Calculated properties

Within SOGGA, a neutral Yb vacancy (VYb) (next to 7 Au, 6 Sn and 1 Yb) in monoclinic Yb₂Au₃Sn₂ (C2/m, #12) (42-site supercell) (remark: doubtful) is found to have an electronic density of states near the Fermi level (within about 0.4 eV) of 0.387 states/eV per atom.
Within MS-B86bl, cubic AuIn₂ (Fm3̄m, #225) (remark: doubtful) is found to have an electronic density of states near the Fermi level (within about 0.4 eV) of 0.308 states/eV per atom.
Ga substituting for Al (next to 6 Al, 2 Nb, 2 Ti and 2 W) in TiNbWAl5 (P4/mmm) (1 in 20) was studied in DFT-r2SCAN, where its electronic density of states near the Fermi level (within about 0.4 eV) equals 0.512 states/eV per atom.
NbW4S10 (Cm) was studied in rVV10, where its electronic density of states near the Fermi level (within about 0.4 eV) equals 0.259 states/eV per atom.